Calculated properties

optB88-vdW//rev-vdW-DF2 gives the reaction Mo(PhEt)2* → Mo(cyclo[C(CHCH3)CHCHCHCHCH])(PhEt)* + H* on Mo(110) precovered with 9.1 NH per nm² (1.75 nm² cell, PhEt: ethylbenzene) (remark: the same calculation in rev-vdW-DF2 missed its lab check on clean surfaces' barriers; the program warned about an electronic state; the layer rearranges into a higher form than its reference, and a lower one may exist) a forward activation barrier from the adsorbed reactant of 0.85 eV.
optB88-vdW//rev-vdW-DF2 predicts that the elementary step *CH3C(O)2CHC(CH3)O → *acac + *O over Ru(10-11) (acac: acetylacetonate) (remark: the same calculation in rev-vdW-DF2 missed its lab check) has a forward activation barrier from the adsorbed reactant of 0.24 eV.
RPBE//rev-vdW-DF2 gives the reaction Mo((CH3)3CN)* → Mo* + (CH3)3CN* on Mo/Si-terminated tetragonal MoSi2(110) (remark: the saddle is mainly another motion than the bond's breaking) a forward activation barrier from the adsorbed reactant of 0.59 eV.
r2SCAN+rVV10//rev-vdW-DF2 gives cyclopentadiene dehydrogenation (CpH* → (Cp)* + H*) on W(110) (remark: the same calculation in rev-vdW-DF2 missed its lab check) a forward activation barrier from the adsorbed reactant of 0.24 eV and an apparent activation energy relative to the gas-phase reactant of -2.73 eV.
RPBE//rev-vdW-DF2 predicts that the reaction Ir(CH3C(O)CHC(CH2)O)(CO)2* → Ir(CO)2* + CH3C(O)CHC(CH2)O* on Si-terminated IrSi(011) (axes b < a < c) (remark: a bond is so stretched that an adsorbate may be little more than its pieces) has a forward activation barrier from the adsorbed reactant of 0.45 eV.
optB88-vdW//rev-vdW-DF2 predicts that CHNH* → HCN* + H* on the Sc/Si-terminated ScSi(010) surface (lattice constants c < a < b) (remark: the same calculation in rev-vdW-DF2 missed its lab check) has a forward activation barrier from the adsorbed reactant of 1.45 eV.
r2SCAN+rVV10//rev-vdW-DF2 predicts that the reaction BHCl* → BH* + Cl* on Rh(211) (remark: the same calculation in rev-vdW-DF2 missed its lab check; the slab's lower magnetic state isn't used) has a forward activation barrier from the adsorbed reactant of 0.24 eV.
r2SCAN+rVV10//rev-vdW-DF2 predicts that the decomposition SiN(CH3)2* ⟶ N(CH3)2* + Si* over Si-terminated NiSi2(111) (remark: the same calculation in rev-vdW-DF2 missed its lab check) has a forward activation barrier from the adsorbed reactant of 0.77 eV.
RPBE//rev-vdW-DF2 gives surface decomposition of CH3OH* to CH2OH* + H* on the Si termination of Mo3Si(110) (remark: the barrier may be too low, as DFT didn't follow the whole path) a forward activation barrier from the adsorbed reactant of 1.33 eV and an apparent activation energy relative to the gas-phase reactant of 1.18 eV.
r2SCAN+rVV10//rev-vdW-DF2 predicts that C2H5(ads) → CH3CH(ads) + H(ads) on Al-terminated θ-phase CuAl2(001) (remark: the same calculation in rev-vdW-DF2 missed its lab check) has a forward activation barrier from the adsorbed reactant of 1.41 eV.
rev-vdW-DF2 predicts that the reaction Ti(C6H6)* → Ti(cyclo[CCHCHCHCHCH])* + H* on Si-terminated C49-TiSi2(021) (axes a < c < b) (remark: this method missed its lab check) has a forward activation barrier from the adsorbed reactant of 2.00 eV.
optB88-vdW//rev-vdW-DF2 gives the reaction Mo((CH3)3CNH)((CH3)3CN)(NH)* → Mo((CH3)3CNH2)((CH3)3CN)N* on Mo/N-terminated β-Mo2N(001) (remark: the same calculation in rev-vdW-DF2 missed its lab check) a forward activation barrier from the adsorbed reactant of 2.07 eV.
r2SCAN+rVV10//rev-vdW-DF2 predicts that the reaction Ti(NH2)CpCl3* → TiCp(NH)Cl3* + H* on N/Ti-terminated TiN(100) (remark: the same calculation in rev-vdW-DF2 missed its lab check) has a forward activation barrier from the adsorbed reactant of 1.56 eV.
RPBE//rev-vdW-DF2 predicts that surface decomposition of CH2C* to CHC* + H* on the Al termination of Al3Ta(110) has a forward activation barrier from the adsorbed reactant of 1.32 eV.
RPBE//rev-vdW-DF2 gives Ta(NH2)Cl* decomposition to TaCl* and NH2* over the N-terminated (10-11) facet of epsilon-TaN a forward activation barrier from the adsorbed reactant of 0.67 eV.
r2SCAN+rVV10//rev-vdW-DF2 predicts that Ir–acac bond cleavage on Ir(111) (Ir(acac)(CO)2* → Ir(CO)2* + acac*) (acac: acetylacetonate) (remark: the same calculation in rev-vdW-DF2 missed its lab check; a much lower path may exist; DFT didn't follow the whole path) has a forward activation barrier from the adsorbed reactant of 1.17 eV and an apparent activation energy relative to the gas-phase reactant of -2.40 eV.